First-principles data

formula; system; method; mean distance between bonded titanium and chlorine atoms [Å]; mean distance between bonded titanium and carbon atoms [Å]; min. intermol. H-H dist. [Å]; min. intermol. C-H dist. [Å]; min. intermol. Cl-H dist. [Å]; min. intermol. Ti-C dist. [Å]
solid Ti(C11H21Si2)(C5H4SiMe3)Cl2 (C11H21Si2 has SMILES C[Si](C)(C)c1cc[c-]([Si](C)(C)C)c1, C5H4SiMe3 has SMILES C[Si](C)(C)c1cc[cH-]c1); molecular crystal, space group P21/c, Z = 4 in the primitive cell; rev-vdW-DF2; 2.363; 2.406; 2.12; 2.72; 2.77; 4.37